DFT results

crystal, space group, theory, result
Tl2Cu3CrF12, C2/m, r²SCAN+U, density of states at the Fermi level with spin-orbit coupling 0.10 per eV per atom
Y3Au4Zn7, C2/m, r²SCAN, density of states at the Fermi level with spin-orbit coupling 0.43 per eV per atom
KThCu2P2, P-3m1, r²SCAN, density of states at the Fermi level with spin-orbit coupling 0.35 per eV per atom
ScW6Mo5, Immm, r²SCAN, density of states at the Fermi level with spin-orbit coupling 0.51 per eV per atom
PtCu, P4/mmm, r²SCAN, density of states at the Fermi level with spin-orbit coupling 0.76 per eV per atom; cohesive energy with SOC 4.66 eV atom⁻¹
Hf3Co8Au, P3m1, r²SCAN, density of states at the Fermi level with spin-orbit coupling 0.98 per eV per atom
Sr2Pd3Bi4, I4/mmm, r²SCAN+rVV10, density of states at the Fermi level with spin-orbit coupling 0.40 per eV per atom
Th2Co2Au, Cmmm, r²SCAN, density of states at the Fermi level with spin-orbit coupling 0.90 per eV per atom
Hf2Pt3Zn2, C2/m, r²SCAN, density of states at the Fermi level with spin-orbit coupling 0.32 per eV per atom; cohesive energy with SOC 5.21 eV atom⁻¹
Cr3RuIr4, Pmma, r²SCAN, density of states at the Fermi level with spin-orbit coupling 0.69 per eV per atom; cohesive energy with SOC 5.49 eV atom⁻¹
Ti2IrPd5, Pbam, r²SCAN, density of states at the Fermi level with spin-orbit coupling 0.44 per eV per atom
Hf3CuO, Cmcm, r²SCAN, density of states at the Fermi level with spin-orbit coupling 0.76 per eV per atom; cohesive energy with SOC 6.17 eV atom⁻¹
WPt, Amm2, r²SCAN, density of states at the Fermi level with spin-orbit coupling 0.56 per eV per atom; cohesive energy with SOC 6.54 eV atom⁻¹
ScCoIr2B, P4/mmm, r²SCAN, density of states at the Fermi level with spin-orbit coupling 0.28 per eV per atom; cohesive energy with SOC 6.13 eV atom⁻¹
YPbH, P-6m2, r²SCAN, density of states at the Fermi level with spin-orbit coupling 0.23 per eV per atom
VNi2Pt2, C2/m, r²SCAN, density of states at the Fermi level with spin-orbit coupling 1.05 per eV per atom; cohesive energy with SOC 5.14 eV atom⁻¹
Pt2CuIn, P4/mmm, r²SCAN, density of states at the Fermi level with spin-orbit coupling 0.27 per eV per atom
Y2ZrTe4, C2/m, r²SCAN+rVV10, density of states at the Fermi level with spin-orbit coupling 0.18 per eV per atom
ScMgAgAu, F-43m, r²SCAN, density of states at the Fermi level with spin-orbit coupling 0.53 per eV per atom
ordered Sr0.5Ca0.5IrN, P-4m2, r²SCAN, density of states at the Fermi level with spin-orbit coupling 0.28 per eV per atom
KCdSn, Imm2, r²SCAN, density of states at the Fermi level with spin-orbit coupling 0.21 per eV per atom
La2NiIr3Si4, P-4m2, r²SCAN, density of states at the Fermi level with spin-orbit coupling 0.56 per eV per atom; cohesive energy with SOC 5.99 eV atom⁻¹
Hg3FeO2F6, R-3m, r²SCAN+U+rVV10, density of states at the Fermi level with spin-orbit coupling 0.36 per eV per atom
Rh2SiSb, Pmn21, r²SCAN, density of states at the Fermi level with spin-orbit coupling 0.21 per eV per atom